Calculated properties

Nd3Cu4Sn4 (space group No. 71)
functional: DFT-r2SCAN
mass density: 8.04 g/cm^3
ΔE vs. competing phases: -20 meV atom⁻¹
N(E_F): 0.21 per eV per atom

cubic perovskite BaMoO3 (space group No. 221)
functional: DFT-r2SCAN
mass density: 7.01 g/cm^3
E_coh per atom: 5.88 eV/atom
N(E_F): 0.309 per eV per atom
experiment: density = 7.08 g/cm³ (cubic perovskite, theoretical density)

Zr3Nb2NiBi3 (space group P63/mcm)
functional: DFT-r2SCAN
mass density: 10.20 g/cm^3
ΔE vs. competing phases: 88 meV atom⁻¹
E_coh per atom: 4.89 eV/atom
N(E_F): 0.63 per eV per atom

K2Na2CdP2 (space group No. 166)
functional: r2SCAN+rVV10
mass density: 2.31 g/cm^3
ΔE vs. competing phases: 63 meV atom⁻¹
E_coh per atom: 2.19 eV/atom